Calculated properties

At the r2SCAN level, the (0001) BaPt$_2$Sn surface in P6$_3$/mmc (same facet, different termination) shows a surface energy of 0.90 J/m2. According to r2SCAN, the (111) surface of CaMo3Se4 in P-1 has a surface energy of 0.47 J/m2. At the r2SCAN level, the (101) CuZn$_2$AlSe$_4$ surface in I$\bar{4}$2m shows a surface energy of 0.51 J/m2. At the r2SCAN level, the (11$\bar{2}$) Ac$_2$Mo$_3$O$_{12}$ surface in C2/c shows a surface energy of 0.55 J/m2. At the PBEsol level, the (111) Ta$_2$Ir$_2$AlSb surface in I$\bar{4}$2d (remark: may be polar) shows a surface energy of 2.34 J/m2. According to PBEsol, the (110) surface of Zr4NiGe in I422 (no spin) has a surface energy of 2.03 J/m2. At the r2SCAN+rVV10 level, the (1-10) surface of Cd2Be3Se4S in P1 shows a surface energy of 0.55 J/m2. At the r2SCAN+rVV10 level, the (001) surface of Nb5Pb2Te2 in I4/mmm shows a surface energy of 0.29 J/m2. At the r2SCAN level, the (100) CuAu-type NbIr surface shows a surface energy of 2.85 J/m2. At the r2SCAN level, the (0001) LiBaP surface in P$\bar{6}$m2 shows a surface energy of 0.68 J/m2. At the r2SCAN level, the (0001) Hf$_3$Ti$_2$N$_6$ surface in P6$_3$/mmc shows a surface energy of 0.51 J/m2. At the r2SCAN+rVV10 level, the (101) surface of realgar (As4S4) in P21/c shows a surface energy of 0.19 J/m2. According to r2SCAN, the (102) Ba$_2$ScInSnO$_3$ surface in P4/nmm has a surface energy of 0.56 J/m2. At the r2SCAN level, the (211) chalcopyrite BeSnP$_2$ surface (remark: may be polar) shows a surface energy of 1.07 J/m2. According to r2SCAN+rVV10, the (011) YCdScTe$_4$ surface in Imma has a surface energy of 0.58 J/m2. According to r2SCAN+rVV10, the (011) surface of LiAlC in Pnma has a surface energy of 1.24 J/m2. According to r2SCAN+rVV10, the (221) Mg$_{29}$In$_2$Te$_{32}$ surface in P$\bar{4}$2m (remark: may be polar) has a surface energy of 0.57 J/m2. According to r2SCAN, the (331) MgAl$_{26}$As$_{26}$Te surface in F$\bar{4}$3m (remark: may be polar) has a surface energy of 1.02 J/m2. According to r2SCAN, the (110) Zr$_8$Ru$_2$N$_5$ surface in P4/mmm has a surface energy of 1.77 J/m2. At the r2SCAN+rVV10 level, the (010) ordered AlSb$_{0.5}$As$_{0.5}$ surface in Pmn2$_1$ shows a surface energy of 0.71 J/m2. At the r2SCAN level, the (301) AlSb surface in P4$_2$/mnm shows a surface energy of 0.52 J/m2. According to r2SCAN, the (11$\bar{2}$) Ba$_{23}$HgSb$_8$(BO$_3$)$_8$ surface in Cm has a surface energy of 0.60 J/m2. At the r2SCAN+rVV10 level, the (210) SrCaN surface in F$\bar{4}$3m shows a surface energy of 0.74 J/m2. At the r2SCAN+rVV10 level, the (10$\bar{1}$7) AgCuSc$_2$O$_4$ surface in R$\bar{3}$m shows a surface energy of 1.22 J/m2. At the r2SCAN level, the (101) Ba$_2$Si$_3$O$_8$ surface in P2$_1$/c (remark: perhaps lowered by a distortion) shows a surface energy of 0.99 J/m2. According to r2SCAN+rVV10, the (010) Nb$_6$I$_{13}$F surface in Cc has a surface energy of 0.12 J/m2. At the r2SCAN level, the (130) BaCuScS$_3$ surface in Cmcm shows a surface energy of 0.46 J/m2. At the r2SCAN level, the (211) SrGa$_2$SeS$_3$ surface in Fddd shows a surface energy of 0.47 J/m2. At the r2SCAN level, the (10-14) surface of CaTbPd2P2 in P63/mmc shows a surface energy of 1.07 J/m2. At the r2SCAN+rVV10 level, the (111) facet of Cs$_2$(SH)(SeH) in P4$_2$/m shows a surface energy of 0.29 J/m2. As measured, CaO (Fm-3m) has a mean surface energy of 1.31 J/m² (296 K, total surface energy, heat of solution). At the r2SCAN level, the (10$\bar{1}$0) CaO surface in P6$_3$/mmc shows a surface energy of 1.23 J/m2. At the r2SCAN level, the (101) ordered Ba$_{0.25}$Sr$_{0.75}$Ag surface in Pm shows a surface energy of 0.54 J/m2.